compound  space group  theory  remark  top optical phonon [cm-1]
C20H8F2Mn2O8S2  P-1  rVV10  without LO-TO splitting  3155
CaMgSc8Cd2Zn4  P2/m  MACE-MPA-0 (machine-learned potential)  without LO-TO splitting  248
Sn3Au2Ni2  Amm2  hybrid DFT (HSE06)  without LO-TO splitting  204
ZnMgCaSi2  I-4m2  MACE-MPA-0 (machine-learned potential)  without LO-TO splitting  374
SrCaCd2O4  I4/mmm  PET-OMat-S (machine-learned potential)  without LO-TO splitting  583
K2GeBr6  I4/m  DFT-PBEsol  without LO-TO splitting  226
GaAl2Se3  C2/m  PET-OMAD-S+D3(BJ) (machine-learned potential)  without LO-TO splitting  435
BeO2 (beryllium peroxide)  Pa-3  DFT-PBEsol  without LO-TO splitting  939
In2SeS  P2/m  PET-MAD-S 1.6 (machine-learned potential)  doubtful: it relaxed to a cell whose proportions differ from the given one's by over 8%; without LO-TO splitting  316
Fe4PtPdNi2  Cmmm  EAM (force field)  without LO-TO splitting  277
Cd3Mg2SeTe4  I4mm  SevenNet-0 (machine-learned potential)  without LO-TO splitting  180
PdLi2Br6  R-3  DFT (LDA)  without LO-TO splitting  291